Calculated properties

gas-phase ligand exchange Mo(CH2CHCH2)Cp(CO)2 + Zn(C2H5)2 → Mo(C2H5)Cp(CO)2 + Zn(CH2CHCH2)(C2H5) / ωB97X-D3(BJ) / transition-state entropy at 298 K and 1 bar (relative to the separated reactants, singlet path, step 2 of 2) -205.2 J/(mol K) / zero-point contribution to the transition-state enthalpy (relative to the separated reactants, singlet path, step 2 of 2) 1.4 kJ/mol
the gas-phase protolysis Rh(CH2CHCH2)(CO)2 + HI → RhI(CO)2 + CH3CHCH2 / ωB97X-D3(BJ) / transition-state entropy at 298 K and 1 bar (relative to the separated reactants, singlet path, step 1 of 2) -151.8 J/(mol K) / zero-point contribution to the transition-state enthalpy (relative to the separated reactants, singlet path, step 1 of 2) 4.7 kJ/mol
gas-phase formation of W(NH2NH)Cl4 and HCl from WCl5 and N2H4 by protonolysis / ωB97X-D3(BJ) / transition-state entropy at 298 K and 1 bar (relative to the separated reactants, doublet path, step 2 of 2) -175.2 J/(mol K) / zero-point contribution to the transition-state enthalpy (relative to the separated reactants, doublet path, step 2 of 2) -2.3 kJ/mol
gas-phase ligand-exchange reaction InF3 + BH3 → InHF2 + BH2F / ωB97X-D3(BJ) / transition-state entropy at 298 K and 1 bar (relative to the separated reactants, singlet path, step 2 of 2) -138.2 J/(mol K) / zero-point contribution to the transition-state enthalpy (relative to the separated reactants, singlet path, step 2 of 2) 7.9 kJ/mol
gas-phase reaction between WOCl4 and BCl3 yielding the addition product W(BCl2O)Cl5 / ωB97X-D3(BJ) / transition-state entropy at 298 K and 1 bar (relative to the separated reactants, singlet path, step 1 of 2) -169.6 J/(mol K) / zero-point contribution to the transition-state enthalpy (relative to the separated reactants, singlet path, step 1 of 2) 0.9 kJ/mol
the gas-phase silylation PtCl2(CO)2 + SiH4 → Pt(SiH3)Cl(CO)2 + HCl / ωB97X-D3(BJ) / transition-state entropy at 298 K and 1 bar (relative to the separated reactants, singlet path, step 1 of 2) -134.8 J/(mol K) / zero-point contribution to the transition-state enthalpy (relative to the separated reactants, singlet path, step 1 of 2) 4.2 kJ/mol
the gas-phase ligand exchange Ir(acac)(CO)2 + BH3 → IrH(CO)2 + BH2OC(CH3)(CHC(CH3)(O)), acac: acetylacetonate / ωB97X-D3(BJ) / transition-state entropy at 298 K and 1 bar (relative to the separated reactants, singlet path, step 2 of 2) -145.7 J/(mol K) / zero-point contribution to the transition-state enthalpy (relative to the separated reactants, singlet path, step 2 of 2) 9.6 kJ/mol
gas-phase reaction WCl5 + Si(OCH3)(OSiH3)3 → W(OSi(OSiH3)3)Cl4 + CH3Cl, second reactant: a molecular model of a methoxy group; surface modeled: silica / ωB97X-D3(BJ) / transition-state entropy at 298 K and 1 bar (relative to the separated reactants, doublet path, step 1 of 2) -210.6 J/(mol K) / zero-point contribution to the transition-state enthalpy (relative to the separated reactants, doublet path, step 1 of 2) -8.8 kJ/mol
gas-phase oxygen transfer Ru(dmbd)(CO)2 + N2O → RuO(dmbd)(CO)2 + N2, dmbd: 2,3-dimethylbutadiene / ωB97X-D3(BJ) (remark: spin-contaminated) / transition-state entropy at 298 K and 1 bar (relative to the separated reactants, singlet path) -149.5 J/(mol K) / zero-point contribution to the transition-state enthalpy (relative to the separated reactants, singlet path) -6.3 kJ/mol
gas-phase reaction RuCp2 + Si(NH2)4 → Ru(NH2)Cp + Si(NH2)3(cyclo[CHCHCHCHCH]), second reactant: a molecular model of an amino group; surface modeled: silicon nitride / ωB97X-D3(BJ) (remark: another of the model's groups binds in the highest saddle, which may lie too low) / transition-state entropy at 298 K and 1 bar (relative to the separated reactants, singlet path, step 2 of 2) -158.0 J/(mol K) / zero-point contribution to the transition-state enthalpy (relative to the separated reactants, singlet path, step 2 of 2) 0.2 kJ/mol
gas-phase reaction between MoO2Br2 and NH3 yielding the addition product Mo(NH2O)(OH)Br2 / ωB97X-D3(BJ) / transition-state entropy at 298 K and 1 bar (relative to the separated reactants, triplet path, step 1 of 2) -123.3 J/(mol K) / zero-point contribution to the transition-state enthalpy (relative to the separated reactants, triplet path, step 1 of 2) 6.4 kJ/mol
the gas-phase ligand exchange Pt(CH3)3Cp + AlH3 → PtH(CH3)2Cp + AlH2(CH3) / ωB97X-D3(BJ) / transition-state entropy at 298 K and 1 bar (relative to the separated reactants, singlet path, step 2 of 2) -176.0 J/(mol K) / zero-point contribution to the transition-state enthalpy (relative to the separated reactants, singlet path, step 2 of 2) 11.8 kJ/mol
gas-phase ligand exchange Ni(acac)2 + BH3 → NiH(acac) + BH2OC(CH3)(CHC(CH3)(O)), acac: acetylacetonate / ωB97X-D3(BJ) (remark: a ground state's spin is unsure) / transition-state entropy at 298 K and 1 bar (relative to the separated reactants, triplet path, step 2 of 2) -149.4 J/(mol K) / zero-point contribution to the transition-state enthalpy (relative to the separated reactants, triplet path, step 2 of 2) 8.1 kJ/mol
the gas-phase ligand exchange Nb((CH3)3CN)(N(CH3)2)3 + AlH3 → NbH((CH3)3CN)(N(CH3)2)2 + AlH2(N(CH3)2) / ωB97X-D3(BJ) / transition-state entropy at 298 K and 1 bar (relative to the separated reactants, singlet path, step 2 of 2) -178.6 J/(mol K) / zero-point contribution to the transition-state enthalpy (relative to the separated reactants, singlet path, step 2 of 2) 15.8 kJ/mol
gas-phase oxidative addition Rh(EtCp) + SiH4 → RhH(EtCp)(SiH3) / ωB97X-D3(BJ) / transition-state entropy at 298 K and 1 bar (relative to the separated reactants, triplet path, step 2 of 2) -139.3 J/(mol K) / zero-point contribution to the transition-state enthalpy (relative to the separated reactants, triplet path, step 2 of 2) 0.2 kJ/mol
gas-phase silylation Rh(cod)Cp + SiH4 → Rh(SiH3)(cod) + CpH, cod: 1,5-cyclooctadiene / ωB97X-D3(BJ) / transition-state entropy at 298 K and 1 bar (relative to the separated reactants, singlet path, step 2 of 2) -139.0 J/(mol K) / zero-point contribution to the transition-state enthalpy (relative to the separated reactants, singlet path, step 2 of 2) 0.7 kJ/mol
the gas-phase reaction MoO2Br2 + SiH3OSiOSiH3 → MoO2(SiBr(OSiH3)2)Br, second reactant: a molecular model of a twofold Si, which is a silylene; surface modeled: silica / ωB97X-D3(BJ) / transition-state entropy at 298 K and 1 bar (relative to the separated reactants, singlet path, step 2 of 2) -193.2 J/(mol K) / zero-point contribution to the transition-state enthalpy (relative to the separated reactants, singlet path, step 2 of 2) 5.4 kJ/mol
the gas-phase ligand exchange Ru(Me-amd)2(CO)2 + Si2H6 → RuH(Me-amd)(CO)2 + CH3NC(CH3)N(CH3)SiH2SiH3, Me-amd: N,N'-dimethylacetamidinate / ωB97X-D3(BJ) / transition-state entropy at 298 K and 1 bar (relative to the separated reactants, singlet path, step 2 of 2) -229.7 J/(mol K) / zero-point contribution to the transition-state enthalpy (relative to the separated reactants, singlet path, step 2 of 2) 13.7 kJ/mol
oxidative addition reaction IrCl(CO)2 + H2 → IrH2Cl(CO)2 in the gas phase / ωB97X-D3(BJ) / transition-state entropy at 298 K and 1 bar (relative to the separated reactants, singlet path, step 2 of 2) -117.7 J/(mol K) / zero-point contribution to the transition-state enthalpy (relative to the separated reactants, singlet path, step 2 of 2) 10.9 kJ/mol
gas-phase ligand exchange Ir(acac)(CO)2 + Al(CH3)2Cl → IrCl(CO)2 + Al(acac)(CH3)2, acac: acetylacetonate / ωB97X-D3(BJ) / transition-state entropy at 298 K and 1 bar (relative to the separated reactants, singlet path, step 1 of 2) -192.4 J/(mol K) / zero-point contribution to the transition-state enthalpy (relative to the separated reactants, singlet path, step 1 of 2) 2.7 kJ/mol
gas-phase silylation Pt(MeCp)(CH3)3 + SiH2Cl2 → Pt(SiHCl2)(MeCp)(CH3)2 + CH4 / ωB97X-D3(BJ) / transition-state entropy at 298 K and 1 bar (relative to the separated reactants, singlet path, step 2 of 2) -196.7 J/(mol K) / zero-point contribution to the transition-state enthalpy (relative to the separated reactants, singlet path, step 2 of 2) 1.0 kJ/mol
gas-phase oxidative addition MoCp(CO)(NO) + CH4 → MoH(CH3)Cp(CO)(NO) / ωB97X-D3(BJ) (ωB97X-V for some structures) / transition-state entropy at 298 K and 1 bar (relative to the separated reactants, singlet path, step 2 of 2) -146.3 J/(mol K) / zero-point contribution to the transition-state enthalpy (relative to the separated reactants, singlet path, step 2 of 2) -1.0 kJ/mol
gas-phase oxidative addition MoCp(CO)(NO) + H2 → MoH2Cp(CO)(NO) / ωB97X-D3(BJ) (ωB97X-V for some structures) / transition-state entropy at 298 K and 1 bar (relative to the separated reactants, quintet path, step 1 of 2) -81.9 J/(mol K) / zero-point contribution to the transition-state enthalpy (relative to the separated reactants, quintet path, step 1 of 2) 0.9 kJ/mol
gas-phase formation of Pt(SiHCl2)Cl(CO)2 and HCl from PtCl2(CO)2 and SiH2Cl2 by silylation / ωB97X-D3(BJ) / transition-state entropy at 298 K and 1 bar (relative to the separated reactants, singlet path, step 2 of 2) -163.2 J/(mol K) / zero-point contribution to the transition-state enthalpy (relative to the separated reactants, singlet path, step 2 of 2) -4.1 kJ/mol